Computed values

the reaction SiH4* → SiH3* + H* on Si-terminated C54-TiSi2(111) precovered with 10.3 CH3 per nm² (1.36 nm² cell) was studied in harmonic transition-state theory on r²SCAN+rVV10//rev-vdW-DF2 (remark: the same calculation in rev-vdW-DF2 missed its lab check on clean surfaces' barriers; the layer has a lower arrangement that the search missed; the surface itself rearranges; may include a further rebuilding of the surface), where its log10 of the probability of reaction per impinging gas molecule at 300 °C, provided the layer does not block it equals -8.6.
the reaction CH3CH2I* → CH3CHI* + H* on Mo(110) precovered with 2.3 (EtCp) per nm² (1.75 nm² cell) was studied in harmonic transition-state theory on rev-vdW-DF2 (remark: this method missed its lab check on clean surfaces' barriers; any barrier to entering the layer is left out; may be too fast, as any rise to the separated fragments isn't counted; a reactant or product has no intact minimum; further bonds break past the saddle), where its log10 of the probability of reaction per impinging gas molecule at 300 °C, provided the layer does not block it equals -5.5.